Calculated properties

Formula, System, Theory, Remark, Result
gaseous Hf(NH2)(NMe2)2⁻, anion of: amidobis(dimethylamido)hafnium, ωB97M-V//ωB97X-D3(BJ), -, ground-state multiplicity 1
gaseous ReMe⁻, anion of: methylrhenium, ωB97M-V//ωB97X-D3(BJ), -, ground-state multiplicity 6
gaseous WCp(NO)⁺, cation of: (cyclopentadienyl)(nitrosyl)tungsten, ωB97M-V//ωB97X-D3(BJ), spin-contaminated, ground-state multiplicity 2
gaseous PtS, name: platinum monosulfide, ωB97M-V//ωB97X-D3(BJ), -, ground-state multiplicity 3
gaseous [WMe5]2, -, ωB97M-V//PBE0-D3(BJ), -, spin multiplicity of the ground state 1
gaseous RhS2⁻, anion of: rhodium disulfide, ωB97M-V//ωB97X-D3(BJ), a ground state's spin is unsure; spin-contaminated; lacks the spin-orbit correction, ground-state multiplicity 1
gaseous RhF6, -, ωB97M-V//PBE0-D3(BJ), -, spin multiplicity of the ground state 4
gaseous MoCl⁻, anion of: molybdenum monochloride, ωB97M-V//ωB97X-D3(BJ), a ground state's spin is unsure, ground-state multiplicity 7
gaseous NbI⁺, cation of: niobium monoiodide, ωB97M-V//ωB97X-D3(BJ), -, ground-state multiplicity 4
gaseous BMe2(OH2)⁻, "in loosely held pieces, anion of: aquadimethylboron", ωB97M-V//ωB97X-D3(BJ), -, ground-state multiplicity 1
gaseous Ru(C6H6)⁺, cation of: (benzene)ruthenium, ωB97M-V//ωB97X-D3(BJ), -, ground-state multiplicity 2
gaseous Co(NMe2)⁻, anion of: (dimethylamido)cobalt, ωB97M-V//ωB97X-D3(BJ), -, ground-state multiplicity 4
gaseous W(PH3), name: (phosphine)tungsten, ωB97M-V//ωB97X-D3(BJ), a ground state's spin is unsure; the neutral has a lower form, ground-state multiplicity 5
gaseous Ta(SH), name: (sulfanyl)tantalum, ωB97M-V//ωB97X-D3(BJ), a ground state's spin is unsure, ground-state multiplicity 3
gaseous Rh(MeCp)(CO), name: carbonyl(methylcyclopentadienyl)rhodium, ωB97M-V//ωB97X-D3(BJ), a ground state's spin is unsure, ground-state multiplicity 1
gaseous BOF2⁻, anion of: difluorooxoboron, ωB97M-V//ωB97X-D3(BJ), -, ground-state multiplicity 1